Task: estimate the HSE06 hybrid DFT result for the point defect C_i in Si (charge -1, spin 1/2, about Cs symmetry, nucleus: Si with 4 Si at 2.33 to 2.36 Å, 5.49 Å from the atom with the most spin, mean of 2 alike).
Answer: site spin magnetisation (Voronoi-cell integration) 0.009 electrons, s-projected spin magnetization within the atom's PAW sphere 0.002 electrons and l = 1 component of the spin population in the atom's PAW sphere 0.003 electrons